Simulation summary

When the (110) surface of Y3Ga5O12 (Ia-3d) (ending in half a plane of Ga over O) is calculated with r²SCAN, the surface energy σ is 2.00 J/m2.
When the (011) surface of BaCuScSe3 (Cmcm) (ending in Cu over 2 Se) is calculated with r²SCAN, the surface energy σ is 0.49 J/m2.
When the (1 1 1̄) surface plane of C₁₂H₁₆CaK₂N₁₂O₁₆ (C2/m) (H termination above O) is calculated with r²SCAN+rVV10, the surface energy σ is 0.22 J/m2.
We ran r²SCAN on the (2 1 0) surface plane of cubic SrRuO₃ (half a layer of SrO termination above RuO₂) and found that its surface energy σ is 1.37 J/m2.
We ran r²SCAN on the (0 1 0) surface plane of Ag₂ZnIn₂S₅ (Cm) (Ag₂ZnIn₂S₅ termination above Ag₂ZnIn₂S₅) and found that its surface energy σ is 0.48 J/m2.
When the (1 1 1̄) surface plane of BaCoN₃ (C2/m) (N termination above N and N) is calculated with r²SCAN, the surface energy σ is 0.29 J/m2.
We ran r²SCAN on the (112) surface of TaMn2B4 (Immm) (ending in B over MnB) and found that its surface energy σ is 2.44 J/m2.
We ran r²SCAN on the (1 1 6) surface plane of La₂PdGa₁₀ (I4/mmm) (Ga termination above 3 Ga) and found that its surface energy σ is 0.90 J/m2.
We ran r²SCAN on the (0 0 1) surface plane of V₆O₁₃ (C2/m) (2 O termination above O) and found that its surface energy σ is 0.40 J/m2.
We ran r²SCAN on the (111) surface of PtIn6Ga2O8 (Fm-3m) (ending in 3 O over In3Ga) and found that its surface energy σ is 0.68 J/m2.
When the (1 1 0) surface plane of L10 TiGa (TiGa termination above TiGa) is calculated with r²SCAN, the surface energy σ is 1.59 J/m2.
When the (1 1 1) surface plane of B2 RuSi (half a layer of Ru termination above Si) is calculated with r²SCAN, the surface energy σ is 2.13 J/m2.
When the (0 0 1) surface plane of SrPtIn₂ (Cmcm) (In termination above SrPt) is calculated with r²SCAN, the surface energy σ is 0.97 J/m2.
When the (0 2 1) surface plane of Y₃Pt₂Si₂ (Cmcm) (half a layer of Pt termination above Y) is calculated with r²SCAN, the surface energy σ is 1.38 J/m2.
When the (110) surface of BaZrF6 (Cmme) (ending in 2 F over F) is calculated with r²SCAN, the surface energy σ is 0.38 J/m2.
We ran r²SCAN+U on the (001) surface of MgV2O5 (Cmcm) (ending in O over V) and found that its surface energy σ is 1.13 J/m2.